{"formula": "Pb2TiTaO6", "sg": "P4/mmm", "case": "on the lattice of Pb2HfTaO6", "xc": "PBEsol", "density of states within about 0.2 eV of the Fermi level [states/eV per atom]": 0.322, "spin polarisation near the Fermi level [%]": 26.34, "largest spin moment on one atom [μB]": 0.446}
{"formula": "Ba2CuTlO5", "sg": "P4/mmm", "case": "+1% (001) biaxial strain", "xc": "PBE+D3", "remark": "doubtful", "density of states within about 0.2 eV of the Fermi level [states/eV per atom]": 0.592}
{"formula": "RuPdGeSi", "sg": "P21", "xc": "WC", "density of states within about 0.2 eV of the Fermi level [states/eV per atom]": 0.158}
{"formula": "delta′-NbN", "case": "-1% [0001] uniaxial strain", "xc": "PBE", "density of states within about 0.2 eV of the Fermi level [states/eV per atom]": 0.210, "mean Fermi velocity [10⁵ m/s]": 4.656, "energy relative to the unstrained cell [meV/atom]": 1.907, "uniaxial stress, positive in tension [GPa]": -5.596}
{"formula": "NbNBr", "sg": "Pmn21", "case": "+1.5% [100] uniaxial strain", "xc": "r2SCAN+D3(BJ)", "density of states within about 0.2 eV of the Fermi level [states/eV per atom]": 0.429, "energy relative to the unstrained cell [meV/atom]": 2.306, "uniaxial stress, positive in tension [GPa]": 2.162}
{"formula": "rock-salt GaP", "sg": "Fm-3m", "case": "at 1.5 GPa", "xc": "revTPSS", "density of states within about 0.2 eV of the Fermi level [states/eV per atom]": 0.517, "mean Fermi velocity [10⁵ m/s]": 8.274}
{"formula": "Cd2SbBr", "sg": "P3m1", "case": "cell parameters taken from Cd2AsBr", "xc": "LAK", "density of states within about 0.2 eV of the Fermi level [states/eV per atom]": 0.157}
{"formula": "TiTaGe2Si2", "sg": "C2", "xc": "revPBE", "density of states within about 0.2 eV of the Fermi level [states/eV per atom]": 0.283}
{"formula": "NbP", "sg": "P63/mmc", "case": "started as NiAs type", "xc": "PBE", "density of states within about 0.2 eV of the Fermi level [states/eV per atom]": 0.425, "energy relative to the I41md structure [meV/atom]": 54.79}
{"formula": "C15 MgZn2", "case": "-1% (001) biaxial strain", "xc": "PBE", "density of states within about 0.2 eV of the Fermi level [states/eV per atom]": 0.234, "energy relative to the unstrained cell [meV/atom]": 1.736, "mean in-plane stress, positive in tension [GPa]": -1.518}
{"formula": "L12 LuGa3", "xc": "PBE", "density of states within about 0.2 eV of the Fermi level [states/eV per atom]": 0.381, "mean Fermi velocity [10⁵ m/s]": 8.024, "shear modulus (Hill average) [GPa]": 37.41, "Young's modulus (Hill average) [GPa]": 94.95, "elastic constant C11 [GPa]": 117.0, "elastic constant C12 [GPa]": 44.27}
{"formula": "NbSiC2", "sg": "R3m", "xc": "r2SCAN+rVV10", "density of states within about 0.2 eV of the Fermi level [states/eV per atom]": 0.434, "mean Fermi velocity [10⁵ m/s]": 3.504}
{"formula": "Pt2Ga3Sn", "sg": "R3m", "xc": "optB88-vdW", "density of states within about 0.2 eV of the Fermi level [states/eV per atom]": 0.380}
{"formula": "D022 TaAl3", "sg": "I4/mmm", "case": "pressurized to 8 GPa", "xc": "PBE", "density of states within about 0.2 eV of the Fermi level [states/eV per atom]": 0.146}
{"formula": "MgAl", "sg": "R-3m", "case": "+1.5% uniaxial strain along [1-100], other dimensions held", "xc": "MS2", "density of states within about 0.2 eV of the Fermi level [states/eV per atom]": 0.415, "mean Fermi velocity [10⁵ m/s]": 11.46}
{"formula": "Ba2TiPbO6", "sg": "P4/mmm", "xc": "AM05+U", "remark": "doubtful", "density of states within about 0.2 eV of the Fermi level [states/eV per atom]": 0.036}